Computed values

Within PW91, Y2Sc4AlInN8 (P-1) is found to have an electron effective mass of 0.35 m_e. A 2D form of ordered W0.5Mo0.5STe was studied in r2SCAN, where its electron effective mass equals 0.53 m_e. Within r2SCAN, In4Ga2As3P3 (P1) is found to have an electron effective mass of 0.05 m_e. BaSrSnTiO6 (F-43m) was studied in mBJ, where its electron effective mass equals 0.47 m_e. ordered Pb2SnS2Te0.5Se0.5 (Amm2) was studied in PBE, where its electron effective mass equals 0.56 m_e. ordered W0.5Mo0.5O3 (P4cc) was studied in r2SCAN (remark: doubtful), where its electron effective mass equals 0.27 m_e. H4MnO2BrCl (Cm) was studied in optB86b-vdW (remark: not the ground state; doubtful), where its electron effective mass equals 2.23 m_e. Within LDA, MgCdZnO3 (Cm) is found to have an electron effective mass of 0.18 m_e. A 2D form of As2Se3 (P2_1/c) (2-layer-thick film) was studied in PBE+D3(BJ), where its electron effective mass equals 1.07 m_e. Within GLLB-SC, ordered Cd0.75Hg0.25Cl1.25Br0.75 (Cm) is found to have an electron effective mass of 0.57 m_e. Within r2SCAN, GeSiO4 (C2) is found to have an electron effective mass of 0.65 m_e. Ag3NbS4 (P-43m) was studied in PBE, where its electron effective mass equals 1.34 m_e.